{"formula": "C10H22Cl4Se2Sn", "sg": "C2/c", "case": "at 0.5 GPa", "xc": "r2SCANh", "theoretical bandgap energy [eV]": 4.0}
{"formula": "Sn2C9Si5", "sg": "R3m", "xc": "PET-OMat-S (machine-learned potential)", "remark": "without LO-TO splitting", "highest Γ-point phonon frequency [cm-1]": 1035}